{"formula": "NbTe₂(201̄) deposited on IrGe₄(0001)", "xc": "r2SCAN+rVV10", "work of separation per unit area [J/m²]": 1.04, "minimum atom–atom distance between film and substrate [Å]": 2.60, "ΔΦ (NbTe₂ relative to IrGe₄) [eV]": 0.418}
{"formula": "AlAs(110) deposited on PbSe(100)", "xc": "r2SCAN+rVV10", "work of separation per unit area [J/m²]": 0.485, "minimum atom–atom distance between film and substrate [Å]": 2.42, "interface dipole potential step ΔV [eV]": 1.14}
{"formula": "Ti₃Al(0001) deposited on HfS₂(0001)", "xc": "r2SCAN+rVV10", "remark": "this method failed a lab check: work of separation", "work of separation per unit area [J/m²]": 1.88}
{"formula": "F-43m GaP(110) on P-4m2 InGaSb2(100) [zincblende (110)]", "xc": "r2SCAN+rVV10", "work of separation per unit area [J/m²]": 0.735, "minimum atom–atom distance between film and substrate [Å]": 2.56, "interface dipole potential step ΔV [eV]": 0.375}
{"formula": "Pb(100) deposited on MgCN₂(011̄2)", "xc": "r2SCAN+rVV10", "remark": "this method failed a lab check: work of separation", "work of separation per unit area [J/m²]": 0.346}
{"formula": "RuIn₃(101) deposited on P₂O₅(100)", "xc": "r2SCAN+rVV10", "work of separation per unit area [J/m²]": 0.187, "minimum atom–atom distance between film and substrate [Å]": 2.81, "interface dipole potential step ΔV [eV]": -0.0416}
{"formula": "Fm-3m Rb2Te(111) on Fm-3m CaF2(111)", "xc": "r2SCAN+rVV10", "work of separation per unit area [J/m²]": 0.171, "minimum atom–atom distance between film and substrate [Å]": 2.89, "interface dipole potential step ΔV [eV]": -0.361}
{"formula": "Pnma BaSi2O5(100) on P42/mnm SnO2(100)", "xc": "r2SCAN+rVV10", "work of separation per unit area [J/m²]": 0.609, "minimum atom–atom distance between film and substrate [Å]": 2.21, "interface dipole potential step ΔV [eV]": -3.39}